Within r²SCAN, CsTm(SeO₃)Cl₂ (space group P2₁/c) is found to have a field gradient Vzz (Cs) of -6.54 ×10²¹ V/m², a field gradient's asymmetry (Cs) of 0.85, a quadrupole coupling size (Cs) of 0.543 MHz, a highest NQR line (Cs) of 0.107 MHz, a field gradient Vzz (Se) of -35.5 ×10²¹ V/m² and a field gradient's asymmetry (Se) of 0.15. K3Ce2NpN6 (space group C2/m) was studied in r²SCAN, where its formation energy equals -1.0 eV per atom. Within r²SCAN, PtSiS (space group Pca2₁) is found to have a gap slope with pressure of 26.4 meV/GPa, a computed gap slope with log volume of -4.11 eV, a computed least direct gap slope with log volume of -4.74 eV and a hydrostatic bulk modulus of 156 GPa. InCrSnF₆ (space group P3m1) was studied in r2SCAN+U+rVV10, where its formation energy equals -2.5 eV per atom. CdBiSb (space group P1) was studied in r2SCAN+rVV10, where its interband ε2 (0.5 eV) equals 114, its interband ε2 (0.75 eV) equals 92, its interband ε2 (1 eV) equals 65, its interband ε2 (1.25 eV) equals 51, its interband ε2 (1.5 eV) equals 45 and its interband ε2 (2 eV) equals 26. Y₅Ir₄Au (space group P4/mmm) was studied in r²SCAN, where its nearest neighbours (Y–Ir) equals 2.94 Å and its nearest neighbours (Y–Au) equals 3.11 Å. Within r²SCAN, BaCa₂Mg (space group I4/mmm) is found to have a plasma frequency of 2.26 eV, a rms Fermi velocity of 2.65 ×10⁵ m/s, a resistivity times mean free path of 28.2 ×10⁻¹⁶ Ω m², a lowest plasma frequency of 2.17 eV, a highest plasma frequency of 2.42 eV and a resistivity times mean free path along best axis of 27.2 ×10⁻¹⁶ Ω m². Within r²SCAN, ruthenium-99 Mössbauer spectra of SrMgRu₂Ge₂ (space group P4mm) is found to have an isomer shift against Ru metal (Ru) of -0.50 mm/s, a quadrupole coupling (Ru) of 0.49 mm/s, a field gradient Vzz (Ru) of 6.35 ×10²¹ V/m² and a field gradient's asymmetry (Ru) of 0.36. Within r²SCAN, Sr4Nb2O9 (space group P63/m) is found to have a bulk over shear modulus of 2.17, a longitudinal sound speed of 5.62 km/s, a transverse sound speed of 3.00 km/s, a mean sound speed of 3.36 km/s, a Debye temperature of 399 K and a minimum lattice thermal conductivity of 1.0 W/(m K). Co₂RhIr₂ (space group P3̄m1) was studied in r²SCAN, where its bulk modulus equals 285 GPa. C₆H₁₈Cl₄CoN₂ (space group P1̄) was studied in r2SCAN+rVV10, where its site moments (Co) equals 2.48 μB. Within r²SCAN, Mg₄NiSb (space group Immm) is found to have a quadrupole coupling size (Sb) of 167 MHz and a highest NQR line (Sb) of 47.9 MHz. Y2PtAg (space group Pmc21) was studied in r²SCAN, where its states at the Fermi level per eV per atom of its element (Y 4d) equals 0.80, its states at the Fermi level per eV per atom of its element (Pt 5d) equals 0.11 and its states at the Fermi level per eV per atom of its element (Ag 4d) equals 0.034. Within r2SCAN+U+rVV10, MnWO₄ (space group C2/c) is found to have a formation energy of -2.2 eV per atom. Measurements on MnWO4 (huebnerite, P2/c) find a formation enthalpy of -312 kcal/mol, or -2.255 eV/atom (298 K). Within r²SCAN, iridium-193 Mössbauer spectra of V₆Mn₅Ir (space group Immm) is found to have an isomer shift against Ir metal (Ir) of 2.29 mm/s. Within r²SCAN, TiCoZn (space group Cmcm) is found to have a shear modulus of 67.7 GPa, a Young's modulus of 175 GPa, a Poisson ratio of 0.29, a density of 7.16 g/cm³, a hydrostatic bulk modulus of 142 GPa and a universal anisotropy index of 0.60. MgZr₅In₃ (space group P6₃/mcm) was studied in r²SCAN, where its permittivity at 633 nm (ε1) equals 3.5 and its permittivity at 633 nm (ε2) equals 21. Zr₃Ga₅ (space group Cmcm) was studied in r²SCAN, where its shear modulus equals 60.2 GPa, its Young's modulus equals 155 GPa, its Poisson ratio equals 0.28, its density equals 7.28 g/cm³, its hydrostatic bulk modulus equals 120 GPa and its universal anisotropy index equals 0.18. Within r2SCAN+rVV10, LaInS₂ (space group R3m) is found to have a volume of 29 Å³ per atom. Cs₂HoLuS₄ (space group P3̄m1) was studied in r2SCAN+rVV10 (remark: 4f levels left out), where its computed least direct gap equals 3.15 eV. Ba₂Pd₂Sn (space group Fdd2) was studied in r²SCAN, where its absorption of a small sphere in water (400 to 700 nm) equals 23 μm²/μm³ and its absorption of a small sphere in water (700 to 1350 nm) equals 4.0 μm²/μm³. Within r²SCAN, Ca₃Pd₃TlPb₂ (space group Amm2) is found to have a reflectance (450 nm) of 51 %, a reflectance (550 nm) of 59 %, a reflectance (633 nm) of 63 % and a reflectance (650 nm) of 63 %. Within r2SCAN+rVV10, YSbSe3 (space group P21/m) is found to have a shear modulus of 15.8 GPa, a Young's modulus of 40.6 GPa, a Poisson ratio of 0.29, a density of 5.24 g/cm³, a hydrostatic bulk modulus of 28.5 GPa and a universal anisotropy index of 1.4. RhPt4 (space group R-3m) was studied in r²SCAN, where its field gradient Vzz (Rh) equals 1.17 ×10²¹ V/m² and its field gradient's asymmetry (Rh) equals 0.00. Y₃Rh₂Zn₉ (space group Immm) was studied in r²SCAN, where its absorption of a small sphere in water (400 to 700 nm) equals 23 μm²/μm³ and its absorption of a small sphere in water (700 to 1350 nm) equals 4.0 μm²/μm³. Within r2SCAN+U, LiTlNpBr₅ (space group C2/c) is found to have an electrons per atom (filled shells, Tl 6s) of 2.0, a band centre from the valence band top (filled shells, Tl 6s) of -4.22 eV, an electrons per atom (filled shells, Tl 6p) of 0.7, an electrons per atom (filled shells, Np 6d) of 1.7, an electrons per atom (filled shells, Np 5f) of 4.2 and a band centre from the valence band top (filled shells, Np 5f) of -0.43 eV. MgMoPt₆ (space group P4/mmm) was studied in r²SCAN, where its sizes of spin moments (with spin-orbit coupling, Mo) equals 0.51 μB. Within r²SCAN, HfNb2Pd9 (space group I4/mmm) is found to have a unscreened plasma energy of free electrons of 4.07 eV, a least unscreened plasma energy over polarisations of 2.75 eV, a lowest plasmon of 9.70 eV, a sunlight absorbed by an opaque piece of 45 %, a daylight through a 10 nm film of 15 % and a width of hyperbolic range of 0.00 eV. Within r²SCAN, Mg₂Ag₅In (space group Pbam) is found to have a permittivity at 633 nm (ε1) of -17 and a permittivity at 633 nm (ε2) of 15. Sc₂NiGe₂ (space group P4/mbm) was studied in r²SCAN, where its nearest neighbours (Ni–Ge) equals 2.43 Å and its nearest neighbours (Sc–Ge) equals 2.69 Å. SrV₃O₉ (space group C222₁) was studied in r²SCAN, where its other spins edge below the valence band top equals 0.08 eV and its other spins edge above the conduction band bottom equals 2.53 eV. Ca₃Ga₂Ge₄O₁₄ (space group C2) was studied in r²SCAN, where its distance to the next valence band equals 0.09 eV.